At the r2SCAN meta-GGA level, Li2TiTeO6 (space group Pnn2) shows a theoretical density of 4.53 g/cm^3, an E_compound − E_competing phases of -15 meV per atom and a cohesive energy of 4.90 eV atom⁻¹.
According to r2SCAN meta-GGA, Ni2 Y2 Zr1 (space group No. 148) has a theoretical density of 6.12 g/cm^3, an E_compound − E_competing phases of 59 meV per atom, a cohesive energy of 4.93 eV atom⁻¹ and a D(EF) of 1.06 per eV per atom.
At the r2SCAN meta-GGA level, Ac2 O6 S1 (space group No. 15) shows a theoretical density of 7.13 g/cm^3, an E_compound − E_competing phases of -126 meV per atom and a cohesive energy of 5.96 eV atom⁻¹.
At the r2SCAN meta-GGA level, Br1 O4 W1 Y1 (space group No. 12) shows a theoretical density of 5.52 g/cm^3, an E_compound − E_competing phases of 5 meV per atom and a cohesive energy of 6.28 eV atom⁻¹.
At the r2SCAN meta-GGA level, B2 Pt6 Th1 (space group No. 191) shows a theoretical density of 15.67 g/cm^3, an E_compound − E_competing phases of -101 meV per atom, a cohesive energy of 6.58 eV atom⁻¹ and a D(EF) of 0.21 per eV per atom.
At the r2SCAN meta-GGA level, Ca2GeB2O7 (space group P-421m) shows a theoretical density of 3.76 g/cm^3, an E_compound − E_competing phases of -16 meV per atom and a cohesive energy of 6.14 eV atom⁻¹.
At the r2SCAN+rVV10 level, Cs2 O2 Zn1 (space group No. 139) shows a theoretical density of 4.64 g/cm^3, an E_compound − E_competing phases of 49 meV per atom and a cohesive energy of 3.23 eV atom⁻¹.
According to r2SCAN meta-GGA, Ba2V2O7 (space group P-1) has a theoretical density of 4.50 g/cm^3, an E_compound − E_competing phases of -19 meV per atom and a cohesive energy of 6.08 eV atom⁻¹.
According to r2SCAN+rVV10, BaZr2TeSe3 (space group I4/mmm) has a theoretical density of 5.74 g/cm^3, an E_compound − E_competing phases of 57 meV per atom, a cohesive energy of 5.23 eV atom⁻¹ and a D(EF) of 0.22 per eV per atom.
At the r2SCAN meta-GGA level, LuCo2B2C (space group I4/mmm) (no spin) shows a theoretical density of 8.81 g/cm^3, a cohesive energy of 6.04 eV atom⁻¹ and a D(EF) of 0.722 per eV per atom.
According to r2SCAN meta-GGA, Er4ReHO3(C2O4)2(HPO3)3·8H2O (space group P1) has a theoretical density of 3.92 g/cm^3 and an E_compound − E_competing phases of 145 meV per atom.
According to DFT (PBE), As4 Hg3 In3 Se2 (space group No. 115) has a theoretical density of 6.50 g/cm^3, an E_compound − E_competing phases of 74 meV per atom, a cohesive energy of 2.19 eV atom⁻¹ and a D(EF) of 0.27 per eV per atom.
According to r2SCAN meta-GGA, B14 Ta6 Zr1 (space group No. 175) has a theoretical density of 11.34 g/cm^3, an E_compound − E_competing phases of 53 meV per atom, a cohesive energy of 7.41 eV atom⁻¹ and a D(EF) of 0.26 per eV per atom.
According to DFT (PBE), Mo (space group No. 229) has a theoretical density of 10.09 g/cm^3, an E_compound − E_competing phases of 2 meV per atom, a cohesive energy of 6.31 eV atom⁻¹ and a D(EF) of 0.61 per eV per atom. As measured, Mo (Im-3m) has a density of 10.22 g/cm³ (at STP) and a cohesive energy of 157.5 kcal/mol (bcc, heat of sublimation).
According to r2SCAN meta-GGA, rock-salt ThP has a theoretical density of 8.64 g/cm^3, an E_compound − E_competing phases of -310 meV per atom, a cohesive energy of 6.40 eV atom⁻¹ and a D(EF) of 0.60 per eV per atom. Measurements on it find a density of 8.813 g/cm³ (X-ray) and a cohesive energy of 1270 kJ/mol (heats of formation).
According to r2SCAN meta-GGA, P1 Pd4 Sb1 (space group No. 36) has a theoretical density of 9.83 g/cm^3, an E_compound − E_competing phases of 13 meV per atom, a cohesive energy of 4.19 eV atom⁻¹ and a D(EF) of 0.31 per eV per atom.
According to r2SCAN meta-GGA, La1 Si1 Te1 (space group No. 11) (NSP calculation) has a theoretical density of 5.97 g/cm^3, a cohesive energy of 4.66 eV atom⁻¹ and a D(EF) of 0.516 per eV per atom.
According to r2SCAN meta-GGA, K1 Pb3 Pd5 (space group No. 123) has a theoretical density of 9.66 g/cm^3, a cohesive energy of 3.62 eV atom⁻¹ and a D(EF) of 0.23 per eV per atom.
According to r2SCAN meta-GGA, Hf2VIr3 (space group R-3m) has a theoretical density of 16.71 g/cm^3, an E_compound − E_competing phases of 37 meV per atom, a cohesive energy of 7.33 eV atom⁻¹ and a D(EF) of 0.78 per eV per atom.
According to r2SCAN meta-GGA, post-perovskite CaPtO₃ has a theoretical density of 8.23 g/cm^3, an E_compound − E_competing phases of -16 meV per atom and a cohesive energy of 5.05 eV atom⁻¹.
At the r2SCAN meta-GGA level, Ir4 La1 Lu3 (space group No. 123) shows a theoretical density of 15.20 g/cm^3, an E_compound − E_competing phases of 72 meV per atom, a cohesive energy of 6.56 eV atom⁻¹ and a D(EF) of 0.33 per eV per atom.
At the r2SCAN+rVV10 level, WTc6Pt (space group Fm-3m) shows a theoretical density of 13.91 g/cm^3, an E_compound − E_competing phases of 161 meV per atom, a cohesive energy of 6.80 eV atom⁻¹ and a D(EF) of 0.98 per eV per atom.
According to r2SCAN meta-GGA, perovskite KZnF3 (space group Pm-3m) has a theoretical density of 4.05 g/cm^3, an E_compound − E_competing phases of -30 meV per atom and a cohesive energy of 3.83 eV atom⁻¹. Experiment gives it a density of 4.02 g/cm³ (perovskite).
According to r2SCAN meta-GGA, B1 Na1 O4 Si1 (space group No. 82) has a theoretical density of 2.79 g/cm^3, an E_compound − E_competing phases of 7 meV per atom and a cohesive energy of 6.05 eV atom⁻¹.
According to r2SCAN+U, Mo1 O6 Po1 (space group No. 148) has a theoretical density of 6.49 g/cm^3 and an E_compound − E_competing phases of 238 meV per atom.
At the r2SCAN+rVV10 level, ZrSiSe (space group P4/nmm) shows a theoretical density of 5.92 g/cm^3, a cohesive energy of 5.74 eV atom⁻¹ and a D(EF) of 0.09 per eV per atom. In experiments on it, the density is 5.98 g/cm³ (tetragonal, X-ray density).
At the r2SCAN meta-GGA level, Ga12 Mg11 O44 Y10 (space group No. 2) shows a theoretical density of 4.82 g/cm^3, an E_compound − E_competing phases of 46 meV per atom and a cohesive energy of 5.76 eV atom⁻¹.
According to r2SCAN meta-GGA, Ca1 Pd2 Sr1 (space group No. 225) has a theoretical density of 6.01 g/cm^3, an E_compound − E_competing phases of 70 meV per atom, a cohesive energy of 3.59 eV atom⁻¹ and a D(EF) of 0.34 per eV per atom.
According to r2SCAN meta-GGA, In1 Ni2 Y5 (space group No. 140) has a theoretical density of 5.65 g/cm^3, an E_compound − E_competing phases of 31 meV per atom and a cohesive energy of 4.40 eV atom⁻¹.
According to r2SCAN meta-GGA, Al3 In1 N4 (space group No. 6) has a theoretical density of 4.53 g/cm^3 and a cohesive energy of 5.25 eV atom⁻¹.
At the rev-vdW-DF2 level, K2CdBr2F2 (space group I4/mmm) shows a theoretical density of 3.87 g/cm^3 and an E_compound − E_competing phases of -15 meV per atom.
According to r2SCAN meta-GGA, Mg1 Na2 Pb1 (space group No. 194) has a theoretical density of 4.05 g/cm^3, an E_compound − E_competing phases of -32 meV per atom, a cohesive energy of 1.92 eV atom⁻¹ and a D(EF) of 0.02 per eV per atom.